Computed values

compound & case & method & remark & result \\
\hline
gaseous B(OEt)3 & name: triethoxyborane (TEB) & binary-encounter-Bethe (BEB) theory on Hartree-Fock orbitals with an ωB97M-V threshold & not checked against measurements & total EI cross section (100 eV) 21.4 Å²; total EI cross section (200 eV) 17.6 Å²; total EI cross section (500 eV) 10.6 Å²; total EI cross section (1000 eV) 6.49 Å² \\
(110)-oriented silicon terminated with one hydrogen per topmost surface atom & reaction Si-H* + GeH4 → Si-GeH3* + H2, 1.25 nm² cell & r2SCAN+rVV10 & this method missed its lab check on barriers & energy barrier with respect to the adsorbed state 2.42 eV; E$_{TS}$ relative to the separated reactants 2.27 eV \\
In-Ga-Zn oxide (amorphous, 1:2:1 metal atomic ratio) & defect-free, quenched sample 3 & HSE06 ΔSCF on r2SCAN geometries & such values missed their lab check; a learned potential made the glass & Δ[E$_{B}$(O 1s) − E$_{B}$(In 3d)] (mean binding energies, relative to crystalline In$_{2}$O$_{3}$) 0.17 eV; avg. O 1s − Ga 2p BE separation shift (sample minus β-Ga$_{2}$O$_{3}$ crystal) -0.27 eV; Δ[E$_{B}$(O 1s) − E$_{B}$(Zn 2p)] (mean binding energies, relative to crystalline ZnO) -0.13 eV \\
V_O defect in amorphous InGaZnO$_{4}$ generated with a cooling rate of 270 K/ps & 168-atom sample no. 6, Fermi level at the conduction band minimum, against ½O2 & HSE06 & a learned potential made the glass; not checked against measurements & site-minimum formation energy, charge +2 1.96 eV; site-minimum formation energy, charge 0 2.32 eV \\